DFT results

crystal & symmetry & case & method & remark & formation energy [eV] \\
\hline
TiTaCo6 & P4/mmm, #123 & neutral Ta on the Ti site, 32-atom cell, from the pure elements & MS2 & doubtful: it includes the strain energy of another functional's geometry & 0.19 \\